| crystal | space group | system | theory | remark | result |
|---|---|---|---|---|---|
| MgCu8In3 | P3m1 | neutral In vacancy (next to 12 Cu, 3 In and 1 Mg), 36-atom cell | DFT-HSE06 | - | density of states within about 0.4 eV of the Fermi level 0.252 states/eV per atom |
| Au3 Cu1 Sn4 Sr2 | P1 | - | DFT-r2SCAN | - | density of states within about 0.4 eV of the Fermi level 0.367 states/eV per atom; energy of mixing from SrCu2Sn2 and SrAu2Sn2 in the C2/m structure -0.066 meV/atom |
| Ag1 Al4 Au3 La2 | P4̄m2 | neutral vacancy on the La sublattice (V_{La}), supercell of 30 atoms | DFT-PBEsol | - | density of states within about 0.4 eV of the Fermi level 0.539 states/eV per atom |
| ZrCoNi5Si6 | Cmm2 | - | DFT-PBEsol | doubtful: the average over energy may be far from the value at the Fermi level itself, and can even change the other way | density of states within about 0.4 eV of the Fermi level 0.612 states/eV per atom |
| Cu1 Ru3 Y2 | R3̄m | neutral antisite Y on the Cu sublattice (Y_{Cu}), supercell of 24 atoms | r2SCAN-L | - | density of states within about 0.4 eV of the Fermi level 1.020 states/eV per atom |
| Co1 Mo2 Rh1 | P4/mmm | W substituting for Mo (W_{Mo}), 1 out of 16 | r2SCAN+rVV10 | - | density of states within about 0.4 eV of the Fermi level 0.630 states/eV per atom |
| Co9 Cu1 Ta1 W1 | R3m | Nb substituting for Ta (Nb_{Ta}), 1 out of 4 | r2SCAN+rVV10 | - | density of states within about 0.4 eV of the Fermi level 0.743 states/eV per atom; spin polarisation near the Fermi level -60.89 %; net spin moment of the cell 38.99 μB; largest spin moment on one atom 1.642 μB |
| full-Heusler HfNi₂Sn | - | Ta substituting for Hf (Ta_{Hf}), 1 out of 8 | MS0 | - | density of states within about 0.4 eV of the Fermi level 0.462 states/eV per atom |
| Al2 La1 Pt3 | P6/mmm | - | DFT-PBEsol | - | density of states within about 0.4 eV of the Fermi level 0.374 states/eV per atom |
| HfZr2Se2Te4 | Cm | - | LAK | - | density of states within about 0.4 eV of the Fermi level 0.187 states/eV per atom |
| Bi1 Cu3 Se4 | I4̄2m | W substituting for Bi (W_{Bi}), 1 out of 4 | DFT-PBEsol | - | density of states within about 0.4 eV of the Fermi level 0.498 states/eV per atom |
| Si1 Zr2 | I4/mcm | Na substituting for Si (Na_{Si}), 1 out of 8 | optB86b-vdW | - | density of states within about 0.4 eV of the Fermi level 0.689 states/eV per atom |
| C6 Nb1 Si3 Ti2 | P3m1 | neutral vacancy on the Si sublattice (V_{Si}) (site 2 of 3), supercell of 48 atoms | DFT-r2SCAN | - | density of states within about 0.4 eV of the Fermi level 0.125 states/eV per atom |
| MgPd7Sb2As2 | C2/m | neutral Pd vacancy (12-fold site), 48-atom cell | DFT-PBEsol | - | density of states within about 0.4 eV of the Fermi level 0.452 states/eV per atom |
| N1 Ti3 | R3̄c | Sn substituting for Ti (Sn_{Ti}), 1 out of 24 | DFT-HSE06 | - | density of states within about 0.4 eV of the Fermi level 0.436 states/eV per atom |
| B2 Nb3 | P4/mbm | Lu substituting for Nb (Lu_{Nb}) (6-fold site), 16.7% Lu substitution | optB88-vdW | - | density of states within about 0.4 eV of the Fermi level 0.498 states/eV per atom |